| crystal | symmetry | method | remark | energy of formation [eV per atom] |
|---|---|---|---|---|
| Ta2Nb3As5 | R-3m | LDA | - | -0.17 |
| Pb2Rh2O5 | P4/mmm | MACE-MPA-0 (machine-learned potential) | - | -0.82 |
| HfTa2VSi4 | Pmm2 | rev-vdW-DF2 | doubtful: it includes the strain energy of another functional's geometry | -0.29 |
| Ga2Al3P4As | R3m | GGA-PBE | - | -0.51 |
| Ni4SeTe3 | P4mm | LDA | - | -0.11 |
| lanthanum titanium trioxide | P3m1 | LAK | doubtful: it includes the strain energy of another functional's geometry | -3.18 |
| SrPbZr2O6 | I-42m | GGA-PBEsol | - | -2.99 |
| Al5P2As2Sb | R3m | LDA | - | -0.45 |
| Pd3NiSi8 | Cmmm | PW91 | - | -0.17 |
| TiMoAl | F-43m | MACE-MPA-0 (machine-learned potential) | - | 0.56 |
| Sr2MoNbO6 | P4/mmm | GGA-PBE | doubtful: it includes the strain energy of another functional's geometry | -2.58 |
| CuBSe2 | P3m1 | LDA | - | 0.08 |
| Bi2TeSe | P3m1 | revTPSS | doubtful: it includes the strain energy of another functional's geometry | -0.27 |
| MgZnSe2 | R3m | r²SCAN | - | -1.14 |
| Y2Sc3N5 | C2/m | LDA | doubtful: it includes the strain energy of another functional's geometry | -2.24 |
| BaSrZr2O6 | P4/mmm | GGA-PBE | - | -3.28 |